Simulation summary

- Pd4Pt5 intermetallic (space group No. 139): DFT-PBEsol computed band gap 0.00 eV
- Au3AgCu2 (space group P4/mmm), (101) surface, 10.9 Å film: DFT-PBEsol surface energy 1.33 J m⁻²
- LaAg2Sn2 intermetallic (space group No. 139), (100) surface plane, 9.0 Å thick film: HSE12 (remark: doubtful) DOS within ~0.2 eV of EF 0.442 states/eV per atom
- Hf3GaC (space group Cmcm), neutral Hf-on-Ga antisite, 30-atom cell, from the pure elements: DFT-HSE06 (remark: doubtful: it includes the strain energy of another functional's geometry) E_form 3.07 eV